Computed values

AlZn17Sc in R3m, #160 was studied in r2SCAN meta-GGA, where its ħω_p equals 4.55 eV, its rms band velocity at the Fermi level equals 7.60 ×10⁵ m/s, its bulk resistivity × electron mean free path equals 19.5 ×10⁻¹⁶ Ω m², its minimum unscreened plasma frequency equals 4.51 eV, its ħω_p (max) equals 4.64 eV and its best-axis ρλ equals 19.4 ×10⁻¹⁶ Ω m².

Within r2SCAN meta-GGA, Ag8Rh in I4/mmm, #139 is found to have a ħω_p of 5.60 eV, an rms band velocity at the Fermi level of 7.69 ×10⁵ m/s, a bulk resistivity × electron mean free path of 12.4 ×10⁻¹⁶ Ω m², a minimum unscreened plasma frequency of 5.05 eV, a ħω_p (max) of 5.86 eV and a best-axis ρλ of 11.7 ×10⁻¹⁶ Ω m².

Co5Rh in Cmmm was studied in r2SCAN meta-GGA, where its imaginary part of the interband dielectric function at 3 eV equals 16 and its imaginary part of the interband dielectric function at 5 eV equals 5.0.

Within r2SCAN meta-GGA, AuNiSi2 in P-3m1, #164 is found to have a formation enthalpy of -0.20 eV atom⁻¹.

Within r2SCAN meta-GGA, Ga3Ca2Si in Cm, #8 is found to have an imaginary part of the interband dielectric function at 0.5 eV of 45, an imaginary part of the interband dielectric function at 0.75 eV of 35, an imaginary part of the interband dielectric function at 1 eV of 23, an imaginary part of the interband dielectric function at 1.25 eV of 24, an imaginary part of the interband dielectric function at 1.5 eV of 25 and an imaginary part of the interband dielectric function at 2 eV of 18.

Within r2SCAN meta-GGA, PtHf3C in Cmcm, #63 is found to have a N_5d(E_F) of Hf in states/(eV·Hf atom) of 0.58, a N_5d(E_F) of Pt in states/(eV·Pt atom) of 0.21 and a N_2p(E_F) of C in states/(eV·C atom) of 0.077.

Within r2SCAN meta-GGA, kurgantaite (SrCaB5O9Cl·H2O) is found to have a calculated smallest direct gap of 6.23 eV.

MoSc2K3O6 in C2/m, #12 was studied in r2SCAN+U, where its energy above hull (E_hull) equals 2 meV/atom and its mass per unit volume equals 4.04 g/cc.

C22H28K2O14 in P-1, #2 was studied in r2SCAN+rVV10, where its average Bader charge of K equals 0.89 e, its average Bader charge of H equals 0.39 e, its average Bader charge of C equals 0.22 e and its average Bader charge of O equals -1.26 e.

Within r2SCAN+rVV10, ThCsSe2Cl in P21/m, #11 is found to have an electron density-of-states effective mass of 1.9 m_e, an effective conduction band density of states (300 K) of 6.4e+19 cm^-3, an energy separation to the next conduction band of 0.27 eV, an effective mass of holes of 2.0 m_e, a hole density-of-states effective mass of 3.5 m_e and a hole effective density of states (Nv) at 300 K of 1.7e+20 cm^-3.

Ir2Nb2Sr in I4/mmm, #139 was studied in r2SCAN meta-GGA, where its reflectance at 450 nm equals 48 %, its reflectance at 550 nm equals 43 %, its reflectance at 633 nm equals 43 % and its reflectance at 650 nm equals 43 %.

Within r2SCAN meta-GGA, ScMnRh2 in Fm-3m is found to have a cell volume per atom of 15.2 Å^3/atom.

Within r2SCAN meta-GGA, VIrSi in P-6m2 is found to have a lightness in the CIE L*a*b* color space of 76, a CIELAB a* of 2, a b* value of -5 and a CIELAB chroma of 5.

Bi4Rh6Sr in P-6m2, #187 was studied in r2SCAN meta-GGA, where its N_4d(E_F) of Sr in states/(eV·Sr atom) equals 0.23, its N_4d(E_F) of Rh in states/(eV·Rh atom) equals 0.65, its N_6s(E_F) of Bi in states/(eV·Bi atom) equals 0.021 and its N_6p(E_F) of Bi in states/(eV·Bi atom) equals 0.29.

AuAgCu2 in P4/mmm, #123 was studied in r2SCAN meta-GGA, where its worst-axis ρ_0λ equals 9.13 ×10⁻¹⁶ Ω m².

Sr4RuNbO8 in Cmmm was studied in r2SCAN meta-GGA, where its mean Bader atomic volume of strontium equals 16.7 Å³, its mean Bader atomic volume of ruthenium equals 11.1 Å³, its mean Bader atomic volume of niobium equals 8.7 Å³ and its mean Bader atomic volume of oxygen equals 14.0 Å³.

Zn2Cu2MgLa in P-3m1, #164 was studied in r2SCAN meta-GGA, where its mean Bader atomic volume of lanthanum equals 24.3 Å³, its mean Bader atomic volume of magnesium equals 6.0 Å³, its mean Bader atomic volume of copper equals 20.5 Å³ and its mean Bader atomic volume of zinc equals 20.2 Å³.

Within r2SCAN meta-GGA, Zn3AgY4 in P4/mmm, #123 is found to have a ħω_p of 3.62 eV, an rms band velocity at the Fermi level of 3.69 ×10⁵ m/s, a bulk resistivity × electron mean free path of 15.0 ×10⁻¹⁶ Ω m², a minimum unscreened plasma frequency of 3.29 eV, a ħω_p (max) of 3.78 eV and a best-axis ρλ of 14.1 ×10⁻¹⁶ Ω m².

In3Te in Pmmn was studied in r2SCAN+rVV10, where its energy width ΔE of the hyperbolic window equals 0.00 eV and its average interband contribution to Im(ε) in the 800–2500 nm range equals 61.

C10H15N5O4 in P21, #4 was studied in HSE06 hybrid DFT, where its calculated smallest direct gap equals 4.50 eV and its calculated E_gap with SO coupling equals 4.27 eV.

Within r2SCAN meta-GGA, GaInCr4N2 in P-6m2, #187 is found to have a Fermi-level density of states of 0.25 per eV per atom.

Within r2SCAN shifted to the HSE06 gap, MgLa4Si3O13 in P63, #173 is found to have a threshold energy for direct absorption of 1 per micrometer of 6.64 eV, a calculated blueshift of the absorption onset from the bandgap of 0.30 eV, a threshold energy for direct absorption of 10 per micrometer of 6.81 eV, an α_dir(589 nm) of 0.00 per μm and an ideal solar cell efficiency η (thickness L = 0.5 μm, direct absorption) of 0.0 %.

GaCuCoV in F-43m, #216 was studied in r2SCAN meta-GGA, where its Ga 4s orbital occupancy per atom equals 1.2, its Ga 4s-band center vs. VBM (occupied states) equals -7.98 eV, its Ga 4p orbital occupancy per atom equals 2.9 and its Ga 4p-band center vs. VBM (occupied states) equals -3.94 eV.

Within r2SCAN meta-GGA, Rh2YSi2 in I4/mmm, #139 is found to have a reflectance at 450 nm of 39 %, a reflectance at 550 nm of 55 %, a reflectance at 633 nm of 56 % and a reflectance at 650 nm of 57 %.

Within r2SCAN meta-GGA, Cr12Ga2Mn3Se24 in I-4m2, #119 is found to have an energy above hull (E_hull) of 1 meV/atom, an atomisation energy per atom of 3.73 eV atom⁻¹ and a mass per unit volume of 5.27 g/cc.

Within r2SCAN meta-GGA, Cu8O7 in Cm, #8 is found to have a modulus of rigidity of 22.5 GPa, an E of 63.7 GPa, a Poisson ratio (ν) of 0.42, a mass per unit volume of 6.16 g/cc, a hydrostatic bulk modulus of 119 GPa and a universal anisotropy of 10.

Pt5NbMg4 in P4/mmm, #123 was studied in r2SCAN meta-GGA, where its average Bader charge of Mg equals 1.62 e, its average Bader charge of Nb equals 1.26 e and its average Bader charge of Pt equals -1.55 e.

Within r2SCAN meta-GGA, the 155Gd nuclear gamma resonance (NGR) spectrum of GdLaLi2F8 in I-4, #82 is found to have a Gd isomer shift relative to the SmPd3 source of 0.61 mm/s, a Gd quadrupole coupling constant of -2.57 mm/s, an electric field gradient V_zz at Gd of -5.84 ×10²¹ V/m² and an asymmetry parameter of the electric field gradient at Gd of 0.00.

Ta3Ca2RbO10 in P4/mmm, #123 was studied in r2SCAN meta-GGA, where its average Bader charge of Rb equals 0.90 e, its average Bader charge of Ca equals 1.65 e, its average Bader charge of Ta equals 2.99 e and its average Bader charge of O equals -1.32 e.

SnPtMgCa in Amm2, #38 was studied in r2SCAN meta-GGA (remark: metallic, and in good metals electrons carry most of the heat), where its bulk-to-shear modulus ratio equals 1.92, its longitudinal speed of sound equals 4.03 km s⁻¹, its transverse speed of sound equals 2.23 km s⁻¹, its average sound velocity equals 2.49 km s⁻¹, its Debye temp. equals 263 K and its κ_min equals 0.60 W/(m K).

MnH2C6O4S in C2/c was studied in r2SCAN+rVV10, where its electron band mass equals 7.30 m_e.

GaTi4Te8 in F-43m was studied in r2SCAN+rVV10, where its cell volume per atom equals 27.4 Å^3/atom.